Calculated properties

ordered AlP0.375As0.25Sb0.375 (space group P3m1, #156), neutral Al_{P} center (site 3 of 3), 48-atom simulation cell; HSEsol (remark: doubtful: the moment doesn't fit the electron count, so bands are partly filled on this k-mesh); calculated width of the largest electronic gap close to EF 0.410 eV; calculated occupied-unoccupied gap 0.000 eV; cell spin magnetic moment 1 μB; maximum local spin moment 0.111 μB
ordered Ga0.6Al0.4As (space group Cm, #8), Bi_{As} center (site 4 of 5), 1-in-15 replacement; PBE; calculated width of the largest electronic gap close to EF 0.312 eV; calculated occupied-unoccupied gap 0.312 eV [experimental value: Ga0.6Al0.4As (alloy, F-43m): band gap 1.92 eV (film, 296 K, band-edge photoluminescence peak energy, composition by AES)]